First-principles data

[DFT-r2SCAN] trigonal iron indium oxide (Fe4In2O9) (space group P-3c1, trigonal), (0001)-oriented surface: γ_surf = 0.97 J/m²
[r2SCAN+rVV10] tetragonal barium chromium antimonide (BaCrSb) (space group P4/nmm, tetragonal): ΔEf = -0.71 eV per atom
[DFT-r2SCAN] D022 Mn3Ge: density ρ = 7.68 g/cc, formation energy with respect to competing phases = -3 meV atom⁻¹, energy of cohesion = 3.55 eV per atom, Fermi-level density of states = 0.48 per eV per atom
[r2SCAN+rVV10] YRuClO6 (space group Pc): net magnetization = 0.09 μ_B/atom
[r2SCAN+rVV10] tetragonal ordered In0.6Ga0.4Sb (space group I-4m2, tetragonal): net magnetization = 0.00 μ_B/atom
[DFT-r2SCAN] cubic Co-Ni-Zn compound CoNi2Zn (space group Fm-3m, cubic): atomic volume = 11.3 A^3/atom
[QSGW] monoclinic ordered Hg0.5Zn0.5As2 (space group C2, monoclinic): Eg^dir (QSGW) = 1.58 eV
[an optimally tuned hybrid (PBE-based, with a spin-orbit correction)] orthorhombic cesium copper hafnium sulfide (CsCuHfS3) (space group Cmcm, orthorhombic): computed Eg^dir − Eg (optimally tuned hybrid) = 0.00 eV
[DFT-r2SCAN] trigonal Sc-Au-Zn-Al compound Sc2Au4ZnAl (space group P-3m1, trigonal): net magnetization = 0.00 μ_B/atom
[DFT-r2SCAN] tetragonal chromium iron germanide (CrFeGe) (space group P4/nmm, tetragonal): atomic volume = 14.2 A^3/atom
[DFT-r2SCAN] monoclinic lithium bismuth oxide (Li5BiO) (space group P2_1, monoclinic): ΔEf = -1.19 eV per atom
[r2SCAN+rVV10] monoclinic copper tantalum tungsten oxide (CuTaWO7) (space group P2_1, monoclinic): ΔEf = -2.16 eV per atom
[DFT-r2SCAN] LiSiBO4 (space group Pc): net magnetization = 0.00 μ_B/atom
[DFT-r2SCAN] orthorhombic strontium calcium bismuth nitride (SrCa2BiN3) (space group Imm2, orthorhombic): atomic volume = 21.3 A^3/atom
[DFT-HSE06] rhombohedral barium iridium oxide (Ba3Ir2O9) (space group R-3c, rhombohedral): computed smallest direct band-gap energy Eg,dir = 2.35 eV
[DFT-r2SCAN] tetragonal Sc-Co-Pd-In compound ScCoPdIn (space group P4/nmm, tetragonal), (001)-oriented surface: γ_surf = 1.56 J/m²
[DFT-r2SCAN] cubic Co-Be-Al compound CoBe4Al (space group F-43m, cubic): B0 = 161 GPa
[DFT-r2SCAN] orthorhombic scandium germanide (Sc2Ge5) (space group Cmmm, orthorhombic): atomic volume = 18.2 A^3/atom
[r2SCAN+rVV10] ZnTeO3 (space group R-3): ΔEf = -1.32 eV per atom [expt.: ZnTeO3 (amorphous): formation enthalpy -689.6 kJ/mol]
[r2SCAN+rVV10] Sb(BF4)F4 (space group Cmcm): B0 = 15 GPa
[DFT-HSE06] RbFe2S3 (space group Cmcm): computed smallest direct band-gap energy Eg,dir = 2.49 eV
[DFT-r2SCAN] ZrNb3Mn6Si2 (space group P3m1): atomic volume = 14.3 A^3/atom
[DFT-r2SCAN] triclinic gold scandium oxide (AuScO) (space group P-1, triclinic): density ρ = 9.65 g/cc, formation energy with respect to competing phases = 108 meV atom⁻¹, energy of cohesion = 5.77 eV per atom, Fermi-level density of states = 0.18 per eV per atom
[DFT-r2SCAN] cubic Ti-Fe-Be compound TiFeBe4 (space group F-43m, cubic): net magnetization = 0.00 μ_B/atom
[r2SCAN+rVV10] triclinic AgInO5As (space group P-1, triclinic): largest local moment = 0.44 μ_B, magnetic polarization J = 0.00 T, energy change from FM to the most stable non-FM ordering = -8 meV per magnetic atom
[DFT-r2SCAN] tetragonal VAs2O4 (space group P4_2/mbc, tetragonal): shear elastic modulus = 29 GPa, Young's modulus (Y) = 77 GPa
[HSE06+D3] claudetite (arsenic trioxide) (space group P2_1/c, monoclinic): computed band gap = 5.03 eV [expt.: band gap 4.0 eV (monoclinic)]
[r2SCAN+U] orthorhombic calcium vanadium oxide (CaV3O7) (space group Pnma, orthorhombic) (remark: the magnetic order is undecided): largest local moment = 0.71 μ_B, magnetic polarization J = 0.00 T, energy change from FM to the most stable non-FM ordering = -1 meV per magnetic atom
[DFT-r2SCAN] monoclinic MoSrSiO6 (space group P2/c, monoclinic): density ρ = 3.97 g/cc, formation energy with respect to competing phases = 65 meV atom⁻¹, energy of cohesion = 6.03 eV per atom
[DFT-r2SCAN] SrNi3B3 (space group C2/m): ΔEf = -0.32 eV per atom
[r2SCAN+DMFT at 600 K with a fixed double counting] Mg9CoPd2Au6 (space group P-31m), double counting: fixed, bands: r2scan, kelvin: 600: magnetic-ion character at the poorer band edge in DMFT, set to 0 if gapless or if a wide band determines the gap = 0.00 %
[DFT-HSE06] orthorhombic lead indium sulfide (PbIn2S4) (space group Cmcm, orthorhombic): computed band gap = 1.10 eV